Calculated properties

crystal, space group, functional, wavelength at the reflectance minimum [nm], reflectance at the dip [%]
CaInGe, C2/m, r²SCAN, 500, 54
CaBi, P4/mmm, r2SCAN+rVV10, 440, 26
AuIrHf4, P4/mmm, r²SCAN, 410, 48
FeSi-type GaPt, -, r²SCAN, 620, 45